Computed values

Experiment gives La2NiO4 (Fmmm) a density of 7.02 g/cm³ (powder, 298 K, from literature cell parameters, X-ray density). When orthorhombic La$_2$NiO$_4$ (space group Cmce) is calculated with PBE+U, the ρ$_{calc}$ is 6.75 g/cm^3.
We ran r²SCAN on trigonal Li$_2$CeN$_2$ (space group P-3m1) and found that its ρ$_{calc}$ is 5.02 g/cm^3, its energy above the convex hull of competing phases is -145 meV atom⁻¹ and its cohesive energy (E$_{coh}$) is 4.46 eV/atom.
Experimentally, V2O5 (Pmmn) has a cohesive energy of 5.56 eV per atom. Experimentally, V2O5 (α, Pmmn) has a density of 3.4 g/cm³. We ran r²SCAN on cubic V$_2$O$_5$ (space group I2$_1$3) and found that its ρ$_{calc}$ is 1.49 g/cm^3, its energy above the convex hull of competing phases is 63 meV atom⁻¹ and its cohesive energy (E$_{coh}$) is 5.77 eV/atom.
When tetragonal Pd$_6$BeZn$_2$Tl (space group P4/nmm) is calculated with r²SCAN, the ρ$_{calc}$ is 11.33 g/cm^3, the energy above the convex hull of competing phases is 12 meV atom⁻¹, the cohesive energy (E$_{coh}$) is 3.80 eV/atom and the total density of states (TDOS) at E$_F$ is 0.29 per eV per atom.
We ran r²SCAN on tetragonal Sr$_3$Cu$_2$Fe$_2$O$_5$S$_2$ (space group I4/mmm) and found that its ρ$_{calc}$ is 5.32 g/cm^3, its energy above the convex hull of competing phases is -15 meV atom⁻¹ and its cohesive energy (E$_{coh}$) is 5.01 eV/atom.
When hexagonal SrHgSn (space group P6$_3$mc) is calculated with r²SCAN, the ρ$_{calc}$ is 7.68 g/cm^3, the energy above the convex hull of competing phases is -33 meV atom⁻¹, the cohesive energy (E$_{coh}$) is 2.48 eV/atom and the total density of states (TDOS) at E$_F$ is 0.08 per eV per atom.
Measurements on LiNbO3 (trigonal, R3c) find a density of 4.64 g/cm³ (X-ray density). When orthorhombic LiNbO$_3$ (space group Fmm2) is calculated with r²SCAN, the ρ$_{calc}$ is 2.90 g/cm^3, the energy above the convex hull of competing phases is 159 meV atom⁻¹ and the cohesive energy (E$_{coh}$) is 5.94 eV/atom.
We ran r²SCAN on rhombohedral PbLuS$_2$ (space group R-3m) and found that its ρ$_{calc}$ is 7.47 g/cm^3, its cohesive energy (E$_{coh}$) is 4.75 eV/atom and its total density of states (TDOS) at E$_F$ is 0.249 per eV per atom.